Simulation summary

We ran r2SCAN with HSE06 band edges on a Cd vacancy (VCd) in Cd5OS4 in I-4m2 (Wyckoff 4e, fractional coordinates (0, 0, 0.22), defect formation energy minimized over allowed chemical potentials) (remark: further charges may be stable) and found that its formation energy with Fermi level in mid gap is 2.56 eV.
When the (011) surface of CuBiO3 in Pnma (outermost layer a half-occupied layer of O, subsurface a half-occupied layer of Cu, a half-occupied layer of O and Bi, from the bulk band edges) is calculated with DFT (r2SCAN), the ionization potential is 6.45 eV.
When the (001) surface of chalcopyrite MgSiAs2 in I-42d (outermost layer a half-occupied layer of As, subsurface MgSi) is calculated with DFT (r2SCAN), the filled surface states above valence top is 0.43 eV, the empty surface states below conduction bottom is 0.48 eV and the tensile surface stress averaged over directions is 1.2 N/m.
We ran PBE0 on an Al substitutional on Si next to a C substitutional on N (AlSi–CN) in sinoite (Si2N2O) (remark: the host may rearrange around Al_Si–C_N(+2)) and found that its binding energy (positive if they attract) (Al_Si(+1) + C_N(+1) → Al_Si–C_N(+2)) is 1.87 eV.
When the (100) surface of Ba2HfTe2S2 in I4/mmm (ending in Ba2HfTe2S2 over Ba2HfTe2S2) is calculated with r2SCAN+rVV10, the surface energy is 0.69 J/m².
When a H interstitial defect (H_i) in ZnMg5O6 in C2/m is calculated with DD-RSH-CAM, the transition level above valence band (+1/-1) is 5.74 eV and the transition level below conduction band (+1/-1) is 1.70 eV.
We ran hybrid DFT (HSE06) on a P substitutional on Si (PSi) in CdAg2SiTeSe3 in Cm (remark: further charges may be stable) and found that its transition level above valence band (+1/-1) is 1.01 eV and its transition level below conduction band (+1/-1) is 0.20 eV.
When the (11-20) surface of V2MgAg2BaO8 in P-3 (outermost layer a half-occupied layer of O, subsurface a half-occupied layer of O and O, from the bulk band edges) is calculated with hybrid DFT (HSE06), the ionization potential is 7.20 eV.
When the (100) surface of Cs3U2O10P in C2/c (outermost layer O, subsurface O, O and CsUP, from the bulk band edges) is calculated with DFT (r2SCAN), the electron affinity is 3.52 eV.
We ran DD-RSH-CAM on interstitial H in La2O2Te in I4/mmm and found that its transition level above valence band (+1/-1) is 1.27 eV and its transition level below conduction band (+1/-1) is 1.79 eV.
When interstitial H in stannite Ag2CdGeSe4 in I-42m is calculated with r2SCAN+rVV10 with HSE06 band edges, the transition level above valence band (+1/0) is 0.86 eV and the transition level below conduction band (+1/0) is 0.01 eV.
When an O vacancy (VO) in Re3Ba5O15Cl in P6_3cm (12d site (0.13, 0.39, 0.94)) is calculated with r2SCAN with HSE06 band edges (remark: further charges may be stable), the unpaired electrons (charge +2) is 0.00, the unpaired electrons (charge +1) is 1 and the unpaired electrons (charge 0) is 0.00.
We ran r2SCAN with HSE06 band edges on an O vacancy (VO) in kotoite-type Mg3B2O6 (Wyckoff site 8h, x = 0.2, y = 0.7, z = 0.36, growth conditions giving the lowest defect formation energy) and found that its formation energy with Fermi level in mid gap is 2.13 eV.
We ran DFT (r2SCAN) on an Al substitutional on Y next to a F substitutional on O (AlY–FO) in bixbyite Y2O3 and found that its binding energy (positive if they attract) (Al_Y(+1) + F_O(+1) → Al_Y–F_O(+2)) is 0.29 eV, its binding energy (positive if they attract) (Al_Y(0) + F_O(+1) → Al_Y–F_O(+1)) is 0.53 eV, its binding energy (positive if they attract) (Al_Y(0) + F_O(0) → Al_Y–F_O(0)) is 0.63 eV and its binding energy (positive if they attract) (Al_Y(0) + F_O(-1) → Al_Y–F_O(-1)) is 0.55 eV.
We ran DFT (r2SCAN) on Zr5HfN5 in C2/m and found that its nearest neighbours (Hf–N) is 2.22 Å and its nearest neighbours (Zr–N) is 2.24 Å.
When Sb on Te's site in TeO2 in C2/c (in the growth that favours it most) is calculated with r2SCAN+rVV10 with HSE06 band edges, the formation energy with Fermi level in mid gap is 0.69 eV.
We ran DFT (r2SCAN) on the (100) surface of SnCuMg in F-43m (outermost layer Cu, subsurface MgSn and, on the other side, outermost layer MgSn, subsurface Cu) and found that its mean surface energy is 1.15 J/m² and its mean tensile surface stress averaged over directions is 0.2 N/m.
When the (101) surface of Ga2MnSe4 in P-42m (outermost layer a half-occupied layer of GaSe2, subsurface Se) is calculated with r2SCAN+rVV10, the outer atoms move out from slab middle (Ga) is -0.46 Å.
When Al hopping between interstitial positions in GaP (zinc-blende, q=+3) is calculated with hybrid DFT (HSE06), the migration barrier (in all three dimensions) is 1.22 eV.
We ran r2SCAN+rVV10 on Ga2Se5 in C2/m and found that its exfoliation energy is 17.6 meV/Å², its exfoliation energy is 71 meV/atom, its layer ionisation energy is 5.64 eV and its layer electron affinity is 3.90 eV.
When the (110) surface of Hg2Sr3 in P4/mbm (outermost layer a half-occupied layer of Sr, subsurface Sr) is calculated with DFT (r2SCAN), the tensile surface stress averaged over directions is 0.4 N/m.
When the (111) surface of rock-salt YBi in Fm-3m (ending in half a plane of Bi over Y) is calculated with r2SCAN+rVV10, the surface energy is 1.50 J/m².
We ran DFT (r2SCAN) on F hopping between interstitial positions in GeO2 (rutile, q=-1) (remark: this method missed its lab check) and found that its migration barrier (along [0 0 1]) is 0.10 eV.
When the (001) surface of NbTiC2 in P4/mmm (outermost layer NbC, subsurface TiC) is calculated with DFT (r2SCAN), the work function is 3.57 eV.
We ran r2SCAN with HSE06 band edges on an Al substitutional on Zn (AlZn) in ZnSr2N2 in I4/mmm (at the allowed chemical potentials that minimize its formation energy) and found that its formation energy with Fermi level in mid gap is 1.34 eV.
We ran DFT (r2SCAN) on the (100) surface of ThNiSn in F-43m (ending in half a plane of Ni over ThSn) and found that its work function is 3.62 eV.
We ran DFT (r2SCAN) on the (111) surface of Ba2InNbO6 in Fm-3m (ending in half a plane of In over BaO3) and found that its filled surface states above valence top is 0.18 eV, its empty surface states below conduction bottom is 2.42 eV and its tensile surface stress averaged over directions is -1.2 N/m.
When interstitial Li in Sr2(NO3)(OH)3 in P-62m (in equilibrium with the phases into which the crystal would decompose) is calculated with r2SCAN with HSE06 band edges, the formation energy with Fermi level in mid gap is 1.22 eV.
When the (20-1) surface of Sn3Zn3Cu6Se4S8 in Cm (outermost layer Cu2SeS (out of Cu6Se4S2), subsurface Zn3Sn3S6, from the bulk band edges) is calculated with DFT (r2SCAN), the ionization potential is 5.29 eV.
We ran DFT (r2SCAN) on the (110) surface of Nb3LaO9 in C2/m (outermost layer 2 O (out of NbO2), subsurface O, Nb (out of NbO2), LaO, NbO2, O, NbO2, LaO, NbO2, O, NbO2 and O and, on the other side, outermost layer 2 O (out of NbO2), subsurface Nb (out of NbO2) and O) and found that its mean surface energy is 0.99 J/m² and its mean tensile surface stress averaged over directions is 0.2 N/m.
We ran DFT (r2SCAN) on the (131) surface of Ir2Ca3C in C2/c (outermost layer Ca3IrC, subsurface Ir) and found that its work function is 3.05 eV.
We ran r2SCAN+rVV10 with HSE06 band edges on a Ce substitutional on Al (CeAl) in Al2SiTe in I-42d and found that its unpaired electrons (charge +2) is 1 and its unpaired electrons (charge 0) is 1.